First-principles data

At the r²SCAN + spin-orbit coupling level, HfAuIn in F-43m shows a VB split-off energy of 0.46 eV, a valence-band spin splitting of 43 meV and a conduction-band spin splitting of 0.00 meV. According to r2SCAN, Mo₃RhN in Pm3̄m, No. 221 has a shear modulus of elasticity of 147 GPa, a Young's modulus of 378 GPa, a Poisson's coefficient ν of 0.29, a density of 10 g/cm^3, a bulk modulus of 298 GPa and an elastic anisotropy index Aᵁ of 0.35. According to r2SCAN, BaMgGa2Si in Imm2 has a Re ε_r at 633 nm wavelength of 7.2 and an imaginary part of the dielectric function at 633 nm of 22. According to r²SCAN+rVV10, K3Al2P3 in P21/m has an electron effective mass along b of 0.64 m0, an electron m* at 2° relative to the c axis of 0.88 m0 and an electron effective mass at 2° from the normal to the bc plane of 7.8 m0. At the r²SCAN+U shifted to the HSE06 gap level, Ba3Mn2HfO9 in P63/mmc shows a threshold energy for direct absorption of 1 per micrometer of 4.06 eV, a computed energy difference ΔE (absorption onset minus band gap) of 0.13 eV, a threshold energy for direct absorption of 10 per micrometer of 4.18 eV, a coefficient of direct absorption for 589 nm light of 0.00 per μm and a theoretical maximum power conversion efficiency of a 0.5 μm thick solar cell from direct absorption of 0.0 %. At the r²SCAN+U level, Rb₂NaPu₃O₁₂ in R3̄m, No. 166 shows a 2p orbital population per O atom (occupied states) of 4.4 and a barycentre of the filled part of the O 2p band referenced to the valence band edge E_v of -2.31 eV. According to r2SCAN, LaCuP in P6̄m2, No. 187 has a N(E_F) of 0.66 per eV per atom. At the r2SCAN level, WMoNi₂P₄ in P6̄m2, No. 187 shows an average interband ε₂ between 800 and 2500 nm of 25. At the r2SCAN level, BiMgIO6 in P312 shows a band gap E_g neglecting spin-orbit coupling (r2SCAN) of 2.28 eV. At the r2SCAN level, MnCoB in Fmmm shows a reflectance at 450 nm of 54 %, a reflectance at 550 nm of 51 %, a reflectance at 633 nm of 53 % and a reflectance at 650 nm of 53 %. At the r2SCAN level, Pt₂CuZn₈ in Immm, No. 71 (remark: metallic, and in good metals electrons carry most of the heat) shows a bulk-to-shear modulus ratio of 4.40, a longitudinal wave velocity of 3.89 km/s, a shear wave velocity of 1.63 km/s, a v_m of 1.84 km/s, a Debye temp. of 225 K and a κ_min of 0.67 W/m·K. At the r2SCAN level, Zr₅Co₂Ni in I4/mcm, No. 140 shows a ⟨q_Bader⟩(Zr) of 1.11 e, a ⟨q_Bader⟩(Co) of -1.68 e and a ⟨q_Bader⟩(Ni) of -2.16 e. At the r2SCAN level, ordered Rb₀.₅K₀.₅H in R3̄m, No. 166 shows a distance between the nearest potassium and hydrogen atoms of 2.87 Å and a distance between the nearest rubidium and hydrogen atoms of 2.97 Å. According to r²SCAN+U, Li₄CoSiO₆ in C2, No. 5 has a V/N of 8 Å³/atom. According to r2SCAN, WPt in Amm2, No. 38 has a V/N of 15 Å³/atom. According to r²SCAN+rVV10, Ba₆TeS₄ in Cmcm, No. 63 has a 5p orbital population per Ba atom (occupied states) of 6.0, a normalized first moment of the occupied Ba 5p projected density of states about E_F of -14.60 eV, a 5s orbital population per Te atom (occupied states) of 1.9, a normalized first moment of the occupied Te 5s projected density of states about E_F of -11.86 eV, a 5p orbital population per Te atom (occupied states) of 5.4 and a normalized first moment of the occupied Te 5p projected density of states about E_F of -3.60 eV.